Simulation summary

K4Mg4As2BiSb [I4mm] by PET-OMat-S (machine-learned potential) -> B0 23 GPa
ZnInF6 [R-3, No. 148] by SevenNet-0 (machine-learned potential) -> B0 11 GPa
YScFe2CGe2 [Cm, No. 8] by MACE-MPA-0 (machine-learned potential) -> B0 109 GPa
Sc3CoCu2 [P4/mmm, No. 123] by PET-OMat-S (machine-learned potential) -> B0 97 GPa
LaNiRhSn2 [P4/nmm, No. 129] by PBEsol -> B0 114 GPa
Pd2SeS3 [P21] by PBEsol -> B0 41 GPa
Bi6MoO12 [R-3] by PBEsol -> B0 92 GPa
Pd5Se4 [P21/c] by PET-OMAD-S (machine-learned potential) -> B0 118 GPa
GeC [P42/mnm, No. 136] by PET-OMat-S (machine-learned potential) -> B0 153 GPa
NbMo2N3 [P6322, No. 182] by PET-MAD-S 1.6 (machine-learned potential) -> B0 282 GPa
BeHg3Te4 [I-42m] by MACE-MPA-0 (machine-learned potential) -> B0 37 GPa
NbCrGaC [P63mc] by r2SCAN -> B0 186 GPa